Formula, System, Functional, Remark, O K-edge XAS peak position (5th of 5 peaks) [eV]
amorphous InGaZnO_x (In/Ga/Zn molar ratio 4/1/1), "O atom (neighbours Ga at 1.82 Å (which has 4 O), Zn at 1.85 Å (4 O), In at 2.22 Å (4 O); 3.37 Å from the defect) at an O vacancy (charge 0; the missing O was bonded to 3 In and 1 Ga; nearest metals Ga at 1.5 Å, In at 1.8 Å, In at 2.3 Å, In at 2.8 Å and In at 3.8 Å), 1 eV broadening, energy scale calibrated to ZnO's measured peak", LAK with a full core hole on r2SCAN geometries, such values missed their lab check; a learned potential made the glass, 546.7
amorphous InGaZnO_x (In/Ga/Zn molar ratio 2/1/1), "O atom (neighbours Zn at 1.93 Å (which has 4 O), Zn at 1.95 Å (4 O), In at 2.14 Å (6 O), Ga at 2.16 Å (5 O); 3.12 Å from the defect) at an O vacancy (charge 0; the missing O was bonded to 1 Ga and 2 Zn; nearest metals Ga at 1.6 Å, Zn at 1.6 Å, Zn at 2.8 Å, Zn at 3.0 Å and Zn at 3.3 Å), 1 eV broadening, energy scale calibrated to ZnO's measured peak", LAK with a full core hole on r2SCAN geometries, such values missed their lab check; a learned potential made the glass, 547.1
underdense amorphous InGaZnO₄ of density 5.53 g/cm³, "O atom (neighbours Ga at 1.83 Å (which has 4 O), Ga at 1.92 Å (4 O), In at 2.06 Å (5 O); 1.38 Å from the defect) at an O vacancy (charge +2; the missing O was bonded to 1 In, 2 Ga and 1 Zn; nearest metals Ga at 2.1 Å, Ga at 2.2 Å, In at 2.5 Å, Zn at 2.8 Å and Ga at 3.7 Å), 1 eV broadening, energy scale calibrated to ZnO's measured peak", LAK with a full core hole on r2SCAN geometries, such values missed their lab check; a learned potential made the glass, 546.8
non-crystalline In-Ga oxide of metal composition In:Ga = 3:1, "O atom (neighbours In at 2.01 Å (which has 4 O), In at 2.08 Å (6 O), In at 2.11 Å (5 O)), defect-free, quenched sample 2, 1 eV broadening, energy scale calibrated to ZnO's measured peak", LAK with a full core hole on r2SCAN geometries, such values missed their lab check; a learned potential made the glass, 545.8
amorphous In₂O₃ (a-In₂O₃), "O atom (neighbours In at 1.99 Å (which has 5 O), In at 2.06 Å (6 O), In at 2.11 Å (6 O)), defect-free, quenched sample 3, 1 eV broadening, energy scale calibrated to ZnO's measured peak", r2SCAN with half a core hole, such values missed their lab check; a learned potential made the glass, 545.3
amorphous In-Ga-Zn oxide (In:Ga:Zn = 1:2:1), "O atom (neighbours Ga at 1.86 Å (which has 5 O), Zn at 1.88 Å (4 O), In at 2.20 Å (5 O); 3.08 Å from the defect) at an O vacancy (charge 0; the missing O was bonded to 3 In; nearest metals In at 1.8 Å, In at 2.0 Å, In at 2.6 Å, Ga at 3.4 Å and Ga at 4.0 Å), 1 eV broadening, energy scale calibrated to ZnO's measured peak", r2SCAN with a full core hole, such values missed their lab check; a learned potential made the glass; includes a lasting rearrangement of the glass, 543.0
amorphous InGaZnO_x (In/Ga/Zn molar ratio 3/1/2), "O atom (neighbours Zn at 1.90 Å (which has 4 O), In at 2.05 Å (5 O), In at 2.06 Å (6 O)), defect-free, quenched sample 1, 1 eV broadening, energy scale calibrated to ZnO's measured peak", r2SCAN with half a core hole, such values missed their lab check; a learned potential made the glass, 544.8
amorphous Ga₂O₃ (a-Ga₂O₃), "O atom (neighbours Ga at 1.86 Å (which has 5 O), Ga at 1.88 Å (4 O), Ga at 1.90 Å (5 O)), defect-free, quenched sample 4, rearranged to a lower form, 1 eV broadening, energy scale calibrated to ZnO's measured peak", r2SCAN with half a core hole, such values missed their lab check; a learned potential made the glass, 545.1
amorphous InGaZnO_x (In/Ga/Zn molar ratio 1/1/4), "O atom (neighbours Zn at 1.90 Å (which has 3 O), Ga at 1.93 Å (5 O), In at 2.16 Å (4 O); 2.15 Å from the defect) at an O vacancy (charge +2; the missing O was bonded to 1 In and 3 Zn; nearest metals In at 1.6 Å, Zn at 2.5 Å, Zn at 2.5 Å, Zn at 2.7 Å and Ga at 3.0 Å), 1 eV broadening, energy scale calibrated to ZnO's measured peak", LAK with a full core hole on r2SCAN geometries, such values missed their lab check; a learned potential made the glass, 544.0
amorphous In-Ga-Zn oxide (In:Ga:Zn = 10:1:1), "O atom (neighbours In at 2.08 Å (which has 6 O), In at 2.12 Å (5 O), In at 2.17 Å (5 O)), defect-free, quenched sample 4, 1 eV broadening, energy scale calibrated to ZnO's measured peak", r2SCAN with a full core hole, such values missed their lab check; a learned potential made the glass, 544.2
amorphous InGaZnO_x (In/Ga/Zn molar ratio 2/1/2), "O atom (neighbours Zn at 2.10 Å (which has 6 O), In at 2.11 Å (6 O), In at 2.20 Å (5 O), In at 2.28 Å (6 O)), defect-free, quenched sample 4, 1 eV broadening, energy scale calibrated to ZnO's measured peak", r2SCAN with a full core hole, such values missed their lab check; a learned potential made the glass, 546.5
amorphous InGaZnO_x (In/Ga/Zn molar ratio 5/1/6), "O atom (neighbours Zn at 2.00 Å (which has 3 O), In at 2.09 Å (5 O), Zn at 2.17 Å (5 O), Zn at 2.19 Å (4 O); 2.9 Å from the defect) at an O vacancy (charge 0; the missing O was bonded to 2 In and 2 Zn; nearest metals In at 1.6 Å, Zn at 1.8 Å, Zn at 2.1 Å, In at 2.3 Å and Ga at 3.7 Å), 1 eV broadening, energy scale calibrated to ZnO's measured peak", LAK with a full core hole on r2SCAN geometries, such values missed their lab check; a learned potential made the glass, 546.3
amorphous In-Ga-Zn oxide (In:Ga:Zn = 1:3:2), "O atom (neighbours Ga at 1.82 Å (which has 4 O), Ga at 1.86 Å (5 O), In at 2.25 Å (6 O)), defect-free, quenched sample 1, 1 eV broadening, energy scale calibrated to ZnO's measured peak", LAK with a full core hole on r2SCAN geometries, such values missed their lab check; a learned potential made the glass, 545.1
amorphous In-Ga-Zn oxide (In:Ga:Zn = 4:2:3), "O atom (neighbours Ga at 1.89 Å (which has 5 O), Zn at 2.08 Å (5 O), In at 2.10 Å (6 O), In at 2.26 Å (6 O)), defect-free, quenched sample 4, 1 eV broadening, energy scale calibrated to ZnO's measured peak", LAK with a full core hole on r2SCAN geometries, such values missed their lab check; a learned potential made the glass, 546.8